Relaxed structures from a DFT study of Be on Si's site next to Cl on C's site in SiC (P63mc)

They can include metastable forms and reference structures, such as a clean host or a free molecule. Learned potentials proposed many of the starting structures, and made any amorphous part.

A periodic cell (BeC199ClSi199, charge -1), relaxed in r2SCAN:
400
Lattice="15.3893 0 0 -7.6947 13.3275 0 0 0 20.1545" pbc="T T T"
Si 6.155 0 -0.001
Si 9.234 0 -0.001
Si 7.695 2.666 -0.001
Si 6.156 5.332 -0.001
Si 9.233 5.332 -0.001
Si -4.618 7.997 -0.001
Si 4.617 7.997 -0.001
Si 7.694 7.997 0
Si -3.079 10.661 -0.001
Si 0 10.662 -0.001
Si 3.078 10.662 0
Si 6.155 10.661 0
Si 9.232 10.661 0
C 6.155 0 1.888
C 9.233 0 1.887
C 1.539 2.664 1.885
C 4.618 2.665 1.886
C 7.694 2.666 1.888
C 10.77 2.665 1.885
C 13.849 2.664 1.884
C -0.001 5.332 1.884
C 3.079 5.331 1.886
C 6.156 5.331 1.888
C 9.233 5.331 1.888
C 12.309 5.331 1.885
C -4.618 7.996 1.889
C -1.541 7.997 1.886
C 1.539 7.997 1.886
C 4.617 7.996 1.89
C 7.694 7.996 1.89
C -6.157 10.661 1.89
C -3.079 10.661 1.889
C 0 10.662 1.888
C 3.078 10.661 1.889
C 6.155 10.661 1.89
C -4.617 13.325 1.887
C 4.616 13.325 1.887
C 7.694 13.325 1.886
Si -0.002 1.773 2.509
Si 3.081 1.774 2.509
Si 6.157 1.776 2.518
Si 9.233 1.776 2.519
Si 12.306 1.774 2.511
Si -1.542 4.443 2.509
Si 1.54 4.443 2.507
Si 4.618 4.442 2.515
Si 7.695 4.442 2.52
Si 10.771 4.442 2.518
Si -3.079 7.108 2.519
Si -0.001 7.112 2.511
Si 3.078 7.109 2.518
Si 6.155 7.108 2.521
Si 9.233 7.108 2.522
Si -4.617 9.772 2.521
Si -1.54 9.774 2.518
Si 1.539 9.774 2.519
Si 4.616 9.773 2.522
Si 7.694 9.773 2.522
Si -6.157 12.437 2.519
Si -3.077 12.437 2.518
Si 0 12.44 2.518
Si 3.076 12.438 2.52
Si 6.154 12.438 2.52
C -0.001 1.773 4.405
C 3.086 1.771 4.405
C 6.157 1.776 4.413
C 9.232 1.776 4.412
C 12.301 1.77 4.404
C -1.542 4.441 4.403
C 1.54 4.442 4.404
C 4.619 4.44 4.41
C 7.695 4.442 4.415
C 10.77 4.44 4.411
C -3.079 7.107 4.413
C -0.001 7.116 4.405
C 3.077 7.108 4.413
C 6.155 7.108 4.417
C 9.233 7.107 4.417
C -4.617 9.772 4.416
C -1.539 9.774 4.412
C 1.538 9.774 4.412
C 4.616 9.773 4.417
C 7.694 9.773 4.417
C -6.156 12.438 4.415
C -3.077 12.437 4.414
C -0.001 12.441 4.41
C 3.076 12.437 4.413
C 6.155 12.438 4.416
Si 9.233 -0.001 5.04
Si 1.55 2.656 4.997
Si 4.622 2.664 5.034
Si 7.696 2.665 5.039
Si 10.768 2.665 5.042
Si 13.832 2.655 5.007
Si -0.003 5.345 5.002
Si 3.083 5.331 5.031
Si 6.157 5.331 5.039
Si 9.234 5.33 5.042
Si 12.306 5.329 5.039
Si -4.616 7.995 5.044
Si -1.543 7.999 5.04
Si 1.54 8 5.04
Si 4.616 7.997 5.044
Si 7.695 7.996 5.043
Si -3.077 10.659 5.041
Si 0 10.665 5.035
Si 3.076 10.661 5.043
Si 6.155 10.661 5.044
Si 9.233 10.659 5.042
Si -4.615 13.321 5.036
Si -1.537 13.326 5.038
Si 4.613 13.324 5.043
Si 7.692 13.323 5.042
C 6.156 0 6.926
C 9.232 0 6.926
C 12.308 0 6.924
C 15.388 -0.001 6.93
C 1.551 2.655 6.905
C 4.617 2.662 6.925
C 7.694 2.664 6.926
C 10.772 2.661 6.922
C 13.835 2.653 6.9
C -0.001 5.339 6.906
C 3.082 5.327 6.918
C 6.156 5.33 6.927
C 9.234 5.329 6.928
C 12.308 5.325 6.919
C -4.615 7.995 6.93
C -1.537 7.996 6.923
C 1.535 7.994 6.924
C 4.613 7.996 6.931
C 7.694 7.996 6.93
C -6.156 10.66 6.929
C -3.076 10.66 6.927
C 0 10.668 6.916
C 3.074 10.66 6.928
C 6.154 10.661 6.93
C -4.614 13.325 6.926
Si -0.01 3.546 7.273
Si 3.088 3.557 7.548
Si 1.538 0.87 7.551
Si 4.621 0.884 7.559
Si 7.697 0.887 7.561
Si 10.772 0.888 7.565
Si 13.842 0.878 7.599
Si 6.161 3.554 7.558
Si 9.236 3.551 7.564
Si 12.3 3.553 7.598
Si -1.559 6.221 7.561
Si 1.55 6.221 7.559
Si 4.619 6.221 7.562
Si 7.697 6.218 7.562
Si 10.775 6.217 7.568
Si -3.075 8.883 7.575
Si -0.002 8.896 7.559
Si 3.071 8.885 7.577
Si 6.153 8.884 7.564
Si 9.236 8.881 7.565
Si -4.614 11.542 7.56
Si -1.537 11.549 7.561
Si 7.693 11.547 7.568
Si 1.537 11.551 7.562
Si 4.612 11.55 7.567
C -1.597 6.232 9.425
C 1.594 6.225 9.424
C -0.004 8.932 9.434
C 1.551 0.856 9.451
C 4.621 0.884 9.455
C 7.694 0.889 9.455
C 10.769 0.887 9.455
C 13.835 0.857 9.452
Cl -0.047 3.518 9.471
C 3.099 3.548 9.451
C 12.288 3.546 9.452
C 6.161 3.555 9.453
C 9.222 3.552 9.456
C 4.618 6.215 9.455
C 7.694 6.218 9.455
C 10.772 6.221 9.458
C -3.074 8.893 9.463
C 3.065 8.887 9.465
C 6.153 8.881 9.456
C 9.234 8.881 9.457
C -4.614 11.539 9.453
C 4.607 11.539 9.457
C 7.699 11.545 9.458
C -1.542 11.557 9.455
C 1.539 11.558 9.455
Si 9.241 0.002 10.079
Si 15.344 0.005 10.081
Si 4.651 2.656 10.086
Si 7.701 2.665 10.079
Si 10.784 2.675 10.071
Si 3.08 5.34 10.086
Si 6.158 5.336 10.08
Si 9.238 5.331 10.077
Si 12.31 5.289 10.074
Si -4.606 7.994 10.079
Si -1.497 7.997 10.115
Si 1.485 7.998 10.12
Si 4.603 8.001 10.08
Si 7.694 7.995 10.078
Si -3.074 10.654 10.081
Si 0.001 10.676 10.077
Si 3.074 10.657 10.08
Si 6.15 10.661 10.077
Si 9.231 10.655 10.08
Si -4.595 13.293 10.084
Si -1.532 13.324 10.082
Si 4.627 13.325 10.071
Si 1.781 2.511 10.18
Be 13.53 2.471 10.209
Si -0.004 6.009 10.333
C 6.157 0.002 11.971
C 9.232 0.003 11.97
C 13.833 2.649 11.985
C 1.55 2.652 11.985
C 4.623 2.664 11.973
C 7.695 2.666 11.969
C 10.769 2.665 11.969
C -3.075 5.332 11.968
C 0 5.295 12.035
C 3.076 5.333 11.97
C 6.156 5.33 11.968
C 9.234 5.33 11.968
C -1.577 8.029 12.001
C 1.576 8.029 12.005
C 4.622 7.996 11.969
C 7.695 7.996 11.968
C 10.767 7.996 11.969
C -6.155 10.66 11.969
C -3.081 10.671 11.97
C -0.001 10.665 11.972
C 3.079 10.672 11.971
C 6.154 10.661 11.968
C -4.613 13.323 11.971
C 4.613 13.325 11.969
C 7.694 13.323 11.969
Si -0.002 7.135 12.537
Si -0.044 1.779 12.584
Si 3.097 1.762 12.619
Si 6.164 1.776 12.602
Si 9.24 1.78 12.596
Si 12.322 1.782 12.596
Si -1.547 4.4 12.586
Si 1.536 4.444 12.607
Si 4.618 4.445 12.599
Si 7.698 4.443 12.596
Si 10.779 4.44 12.593
Si -3.082 7.111 12.602
Si 3.081 7.123 12.608
Si 6.157 7.11 12.594
Si 9.234 7.107 12.593
Si -4.613 9.77 12.596
Si -1.549 9.782 12.61
Si 1.55 9.785 12.611
Si 4.612 9.774 12.595
Si 7.693 9.774 12.595
Si -6.162 12.437 12.596
Si -3.074 12.437 12.6
Si 0.003 12.44 12.598
Si 3.082 12.445 12.595
Si 6.149 12.44 12.594
C 0.004 1.776 14.493
C 3.081 1.775 14.503
C 6.156 1.778 14.497
C 9.232 1.778 14.495
C 12.303 1.773 14.504
C -1.543 4.445 14.498
C 1.543 4.44 14.499
C 4.618 4.442 14.495
C 7.695 4.443 14.494
C 10.772 4.442 14.495
C -3.08 7.107 14.501
C -0.001 7.122 14.486
C 3.079 7.106 14.502
C 6.156 7.109 14.493
C 9.233 7.109 14.493
C -4.616 9.774 14.495
C -1.539 9.784 14.505
C 1.537 9.784 14.506
C 4.615 9.774 14.495
C 7.694 9.774 14.493
C -6.155 12.438 14.494
C -3.078 12.441 14.497
C 0 12.443 14.497
C 3.077 12.44 14.496
C 6.155 12.44 14.495
Si -0.001 0.003 15.112
Si 6.157 0 15.117
Si 9.234 0.002 15.115
Si 12.309 0.003 15.116
Si -1.542 2.668 15.107
Si 1.534 2.666 15.116
Si 4.62 2.667 15.119
Si 7.697 2.666 15.115
Si 10.773 2.665 15.115
Si -3.075 5.33 15.114
Si -0.006 5.344 15.1
Si 3.077 5.331 15.119
Si 6.157 5.332 15.114
Si 9.237 5.331 15.113
Si -4.615 7.995 15.115
Si -1.534 7.997 15.11
Si 1.53 7.998 15.11
Si 4.615 7.997 15.116
Si 7.695 7.996 15.113
Si -6.155 10.661 15.114
Si -3.077 10.662 15.118
Si 0 10.667 15.122
Si 3.076 10.666 15.117
Si 6.154 10.664 15.113
Si -4.617 13.323 15.119
C 0 -0.001 17.006
C 3.077 -0.001 17.008
C 6.155 0.001 17.008
C 9.233 0.001 17.007
C -1.539 2.665 17.005
C 1.539 2.665 17.007
C 4.617 2.666 17.008
C 7.694 2.666 17.007
C 10.771 2.667 17.008
C 0.001 5.333 17.002
C 3.079 5.331 17.01
C 6.156 5.332 17.006
C 9.233 5.332 17.006
C 12.31 5.331 17.009
C -4.619 7.997 17.007
C -1.541 7.999 17.007
C 1.54 7.999 17.007
C 4.618 7.997 17.008
C 7.694 7.997 17.006
C -6.157 10.662 17.006
C -3.08 10.664 17.009
C 0 10.665 17.013
C 3.079 10.663 17.009
C 6.155 10.662 17.006
C 4.617 13.326 17.009
Si 1.537 0.889 17.634
Si 4.616 0.888 17.635
Si 7.695 0.889 17.635
Si 10.773 0.889 17.634
Si 13.85 0.89 17.632
Si -0.002 3.557 17.629
Si 3.077 3.555 17.635
Si 6.156 3.555 17.635
Si 9.234 3.555 17.634
Si 12.312 3.554 17.632
Si -1.539 6.221 17.63
Si 1.537 6.221 17.631
Si 4.617 6.221 17.635
Si 7.695 6.22 17.634
Si 10.773 6.22 17.634
Si -3.078 8.884 17.634
Si -0.001 8.885 17.634
Si 3.077 8.886 17.634
Si 6.156 8.886 17.635
Si 9.233 8.885 17.635
Si -4.618 11.549 17.636
Si -1.54 11.551 17.637
Si 1.539 11.551 17.637
Si 4.617 11.551 17.636
Si 7.694 11.551 17.633
C 1.538 0.888 19.531
C 4.616 0.888 19.531
C 7.694 0.889 19.532
C 10.772 0.888 19.531
C 13.85 0.887 19.53
C 0 3.554 19.529
C 3.078 3.554 19.531
C 6.156 3.555 19.531
C 9.232 3.555 19.531
C 12.311 3.554 19.53
C -1.54 6.22 19.529
C 1.539 6.22 19.53
C 4.618 6.22 19.532
C 7.694 6.22 19.531
C 10.771 6.22 19.531
C -3.08 8.885 19.532
C 0 8.885 19.532
C 3.079 8.885 19.532
C 6.156 8.885 19.533
C 9.232 8.885 19.532
C -4.618 11.55 19.532
C 4.617 11.549 19.533
C 7.694 11.549 19.531
C -1.54 11.551 19.533
C 1.539 11.551 19.533
Si -1.54 2.665 20.148
Si 1.538 2.665 20.148
Si -3.079 5.331 20.15
Si -0.001 5.332 20.148
Si 3.078 5.332 20.15
Si 3.077 -0.001 20.152
Si 12.311 -0.001 20.152
Si 4.617 2.666 20.151
Si 10.772 2.666 20.151
Si -1.54 7.997 20.151
Si 1.539 7.997 20.151
Si 7.693 13.326 20.151
